Q: What does HSE06 give for an O–Sc defect pair (O_i–Sc_Si) in 4H-SiC (4H polytype, charge +1, spin 1, on the quasi-cubic site of Si, about C1 symmetry, nucleus: Si with 4 C at 1.83 to 1.88 Å, 1.83 Å from the atom with the most spin, mean of 2 alike) (remark: the ground state is unsure; the isotropic part lacks core polarization)?
A: The isotropic hyperfine interaction with the ²⁹Si nucleus is 13.4 MHz and the axial spin-dipolar term b of the ²⁹Si A-tensor (A∥ = a_iso + 2b) is -0.30 MHz.